WYF6 [Fm-3m] by LDA -> D(E) averaged from about 0.2 eV below to about 0.2 eV above EF 1.620 states/eV per atom
HfKTe2 [R3m] by TPSS -> D(E) averaged from about 0.2 eV below to about 0.2 eV above EF 0.525 states/eV per atom, average Fermi velocity 4.342 10⁵ m/s
NiRuVHf [P4mm] by LDA -> D(E) averaged from about 0.2 eV below to about 0.2 eV above EF 1.093 states/eV per atom, average Fermi velocity 2.249 10⁵ m/s
RhFe3Si4 [R3] by MN15-L -> D(E) averaged from about 0.2 eV below to about 0.2 eV above EF 0.468 states/eV per atom, spin polarization around the Fermi energy -43.27 %, largest single-site spin moment (m_max) 1.691 μ_B
Ga2Sr3As4 [C2/m] by r2SCAN -> D(E) averaged from about 0.2 eV below to about 0.2 eV above EF 0.053 states/eV per atom
Bi2AsSe2 [C2/m], on the lattice of Sb2AsSe2 by rev-vdW-DF2 -> D(E) averaged from about 0.2 eV below to about 0.2 eV above EF 0.108 states/eV per atom
InPd4Au [Cmmm] by HSE06 (remark: doubtful: it relaxed to a cell whose proportions differ from the given one's by over 8%) -> D(E) averaged from about 0.2 eV below to about 0.2 eV above EF 0.243 states/eV per atom
RuSc6Se2 [P-62m] by v2-sregTM -> D(E) averaged from about 0.2 eV below to about 0.2 eV above EF 0.983 states/eV per atom
Ga2CuGeO5 [P3m1] by BEEF-vdW (remark: doubtful: the cells may be in different spin or electronic states, so their differences needn't come from the stated change) -> D(E) averaged from about 0.2 eV below to about 0.2 eV above EF 0.391 states/eV per atom
HfCoNiSi2 [Cccm], +2.4% biaxial strain in the (001) plane, other dimensions held by AM05 -> D(E) averaged from about 0.2 eV below to about 0.2 eV above EF 0.635 states/eV per atom
NbS2 [R-3m], -2% uniaxial strain along [11-20] by rVV10 -> D(E) averaged from about 0.2 eV below to about 0.2 eV above EF 0.624 states/eV per atom, average Fermi velocity 4.201 10⁵ m/s, strain-induced change in total energy 3.212 meV/atom, σ (uniaxial, tension positive) -2.671 GPa
Mo3CAs [Cmcm], +1.5% biaxial strain in the (001) plane, other dimensions held by LDA -> D(E) averaged from about 0.2 eV below to about 0.2 eV above EF 0.784 states/eV per atom
MgSiBi2 [P4/mmm] by PBEsol -> D(E) averaged from about 0.2 eV below to about 0.2 eV above EF 0.541 states/eV per atom, average Fermi velocity 8.718 10⁵ m/s
Sc4P3S [Cmmm], +1.6% biaxial strain in the (100) plane by LDA -> D(E) averaged from about 0.2 eV below to about 0.2 eV above EF 0.217 states/eV per atom, strain-induced change in total energy 6.269 meV/atom, mean in-plane normal stress in the tension-positive convention 3.501 GPa
NiPd4Ru4 [I4/mmm], +1% uniaxial strain along [001] by PBEsol -> D(E) averaged from about 0.2 eV below to about 0.2 eV above EF 1.435 states/eV per atom, strain-induced change in total energy 1.068 meV/atom, σ (uniaxial, tension positive) 2.624 GPa
TaBiSe4 [C2/m] by LDA -> D(E) averaged from about 0.2 eV below to about 0.2 eV above EF 0.204 states/eV per atom
V2TaSi6 [C222], at 2.5 GPa by r2SCAN -> D(E) averaged from about 0.2 eV below to about 0.2 eV above EF 0.441 states/eV per atom
Zn3FeLu4 [P4/mmm] by GAM -> D(E) averaged from about 0.2 eV below to about 0.2 eV above EF 0.846 states/eV per atom
SnCo2Ni5 [I4/mmm] by HSE06 -> D(E) averaged from about 0.2 eV below to about 0.2 eV above EF 0.371 states/eV per atom, spin polarization around the Fermi energy -35.87 %, largest single-site spin moment (m_max) 2.265 μ_B
AlAu6Zr [P4/mmm] by PBEsol -> D(E) averaged from about 0.2 eV below to about 0.2 eV above EF 0.575 states/eV per atom
Ti5Se4 [I4/m], at 7.5 GPa by HSE12 -> D(E) averaged from about 0.2 eV below to about 0.2 eV above EF 0.448 states/eV per atom
CoPt2Cu5 [I4/mmm], on the lattice of CoPt2Ni5 by PBEsol -> D(E) averaged from about 0.2 eV below to about 0.2 eV above EF 0.878 states/eV per atom, largest single-site spin moment (m_max) 1.366 μ_B
FeAlCa6O2 [Fm-3m] by r2SCAN (remark: doubtful) -> D(E) averaged from about 0.2 eV below to about 0.2 eV above EF 1.141 states/eV per atom, spin polarization around the Fermi energy -52.06 %
FePb [P6/mmm], spins up-up-down by optPBE-vdW -> D(E) averaged from about 0.2 eV below to about 0.2 eV above EF 1.224 states/eV per atom, spin polarization around the Fermi energy 7.97 %, largest single-site spin moment (m_max) 2.238 μ_B, energy referenced to the calculation started from parallel spins 188.5 meV per Fe atom